First-principles data

At the r²SCAN level, SrAu3Al3 (P21/m) shows a Fermi-level density of states g(E_F) in the presence of SOC of 0.36 per eV per atom.
According to r²SCAN, Ti4IrBi2 (#140) has a Fermi-level density of states g(E_F) in the presence of SOC of 0.42 per eV per atom.
At the r²SCAN level, RuRh2Pt (#119) shows a Fermi-level density of states g(E_F) in the presence of SOC of 1.13 per eV per atom and an E_coh (SOC) of 5.44 eV/atom.
According to r²SCAN+U+rVV10, Tl2CrCl4 (#139) has a Fermi-level density of states g(E_F) in the presence of SOC of 0.10 per eV per atom.